| Formula | Symmetry | Method | Remark | Mixing enthalpy with respect to R3m Cu₃TeS₃Cl and R3m Ag₃TeS₃Cl [meV per atom] |
|---|---|---|---|---|
| Cu₂AgTeS₃Cl | Cm, no. 8 | rSCAN | doubtful: it includes the strain energy of another functional's geometry | -2.364 |